First-principles data

Formula & System & Method & Remark & Result \\
\hline
free-standing (010) slab of polar orthorhombic (Pca21) ZrO$_{2}$ with 6 cation layers & bulk polarization along c, pristine surfaces & r2SCAN+rVV10 & not checked against measurements; it may have no barrier to the lower form; only metastable & surface energy (mean of both faces) 2.09 J/m²; energy relative to the bulk monoclinic (P21/c) phase 618.5 meV per cation; energy above the lowest structure found for this film 76 meV per cation; magnitude of the difference between its faces' vacuum levels 0.00 eV \\
isolated slab with 8 metal-atom layers built from bulk P42/nmc Hf$_{0.5}$Zr$_{0.5}$O$_{2}$ in the (001) orientation & indexed with a = 3.6 Å, b = 3.6 Å, c = 5.2 Å, alternating Hf/Zr layers, coverage of 2 H$_{2}$O per 26 Å² surface cell on each side & r2SCAN on r2SCAN+rVV10 geometries & the same calculation in r2SCAN+rVV10 missed its lab check; it may have no barrier to the lower form; only metastable & surface energy (mean of both faces, relative to the crystal and free H2O at 0 K) -0.02 J/m²; energy change from the bare film (per H2O taken up, negative if favorable) -1.158 eV \\